Calculated properties

Crystal & Space group & Functional & Remark & Bi2Se3–As2Se3 mixing energy (Pnma endmembers as reference) [meV/atom] \\
\hline
Bi3As5Se12 & Pm & DFT (r2SCAN) & doubtful: the cell and its end members may not have kept one structure & 27.89 \\